According to r2SCAN-D4/SMD//B3LYP-D4, the aqueous Si–Ge oxidation reaction between H2O2 and the SiH(GeH3)(OH)–GeH3 molecular cluster model of SiGe (3 further explicit waters, etchant at 1 mol/L, multistep oxidation) (remark: this method missed its lab check) has a Gibbs energy of the reactant complex relative to the separated reactants (25 °C) of 19.2 kJ/mol, a Gibbs energy of the first intermediate relative to the separated reactants (adduct, 25 °C) of 61.1 kJ/mol, a Gibbs energy of the second intermediate relative to the separated reactants (adduct, 25 °C) of 39.6 kJ/mol, a Gibbs energy of the third transition state relative to the separated reactants (Ge-O forms, Si-Ge breaks, O-O breaks and H transfer, 25 °C) of 48.4 kJ/mol and a Gibbs energy of the product complex relative to the separated reactants (25 °C) of -431.0 kJ/mol.
At the LAK on r2SCAN geometries level, an O atom (bonded to 1 In and 3 Zn; 3.78 Å from the defect) at an O vacancy holding two H (charge +2; as one H on metal and a hydroxyl; the missing O was bonded to 4 In; nearest metals In at 1.9 Å, In at 2.2 Å, In at 2.3 Å, In at 2.3 Å and Zn at 3.5 Å) in a-InZnO (In:Zn = 1:1) (remark: such values missed their lab check; a learned potential made the glass) shows a quadrupole coupling C_Q of ¹⁷O of 3.29 MHz.
According to RPBE on rescaled r2SCAN geometries, H trapped at a vacancy of Ta in Ta2AlC [P63/mmc] (H next to 1 Al and 2 Ta, including the vacancy's formation, H taken from H2 gas, removed Ta referred to the pure element) (remark: not checked against measurements) has a solution energy (without zero-point energy) of 3.24 eV and a solution energy (with zero-point energy from r2SCAN) of 3.33 eV.
At the DFT-HSE06 level, C on Al's site next to interstitial O in alpha-Al2O3 [R-3c] (charge 0, spin 1/2, about C1 symmetry, nucleus: Al with 6 O at 1.80 to 2.02 Å, 1.86 Å from the atom with the most spin) (remark: this charge is never the stable one; the isotropic part lacks core polarization) shows an isotropic ²⁷Al hyperfine coupling a of -11.2 MHz and an axial ²⁷Al hyperfine coupling b (A∥ = a + 2b) of 0.79 MHz.
According to DFT-r2SCAN, a freestanding 1.16 nm (100) film of iridium (Ir) [No. 225] (6 atomic layers, with 6.7 F atoms/nm² adsorbed in an ordered layer on the top face, 300 K, current along [011], by projection on atomic spheres) has a share of the ballistic conductance (layer 6 from the top) of 19.4 %.
At the r2SCAN+rVV10 level, a Cl atom (in Cl4W; bonded to W, and to Al of the surface; one of 4 alike) of reacted WCl6 (split into Cl4W (on Al and Ni) and 2 × Cl (on Al and Ni)) on clean NiAl(110) (coverage 1.08 per nm²) (remark: other products may be lower) shows a bond length Cl-W of 2.37 Å, a bond length Cl-Al (to the surface) of 2.52 Å and a height above the adsorbate-free surface's top heavy atom of 2.6 Å.
According to r2SCAN+rVV10 on rev-vdW-DF2 geometries, an ordered monolayer of the thiol C12H26S (R-SH → RS* + ½ H2, R = dodecyl) on bare Cu(100) (5.26 molecules per nm², 2 per cell) (remark: not checked against measurements; without the metal adatoms that real thiolates bind) has a reaction energy per molecule (from the uncoated surface and the gas, negative if favourable) of -2.64 eV.
According to rev-vdW-DF2, the decomposition of adsorbed H2O to adsorbed OH and adsorbed H on the silicon-terminated (10-11) face of hexagonal MoSi2 (remark: this method missed its lab check) has an activation barrier from the adsorbed reactant of 0.40 eV and an energy of the transition state relative to the gas-phase reactant of -0.01 eV.